Al₃GaS₄F₄ (P3m1, no. 156) was studied in SevenNet-0+D3(BJ) (machine-learned potential), where its B0 equals 29 GPa.
Within BEEF-vdW, LiSmAg₂P₂ (P-3m1, no. 164) is found to have a net magnetic moment μ of 0.89 μ_B/atom.
Within PBEsol, Ti3V3MoCo (R3) is found to have a DOS within ~0.4 eV of EF of 1.208 states/eV per atom and a total energy with respect to the R-3-ordered phase of 15.83 meV/atom.
Within PET-OMAD-S (machine-learned potential), Na₃BiSe₄ (Cmmm, no. 65) is found to have a B0 of 29 GPa.
Pt₄Al₅Ge (Cmmm, no. 65) was studied in vdW-DF-C09 (remark: doubtful: it includes the strain energy of another functional's geometry), where its ΔHf equals -0.65 eV atom⁻¹.
AlHf₂NbO₈ (I-4m2, no. 119) ((001) in-plane biaxial strain of -0.8%) was studied in r2SCAN, where its median of the optical transition energies equals 8.721 eV, its E(ε) − E(0) equals 2.058 meV/atom and its avg. in-plane stress (+ = tension) equals -3.182 GPa.
Within PBEsol+SOC, ErLi2Au3 (P4/mmm) (remark: not the ground state) is found to have a net magnetic moment μ of 0.38 μ_B/atom.
Cd₅MgTe₅S (Cm, no. 8) was studied in r2SCAN, where its average nearest-neighbor distance at the 6-coordinate Cd site equals 3.045 Å.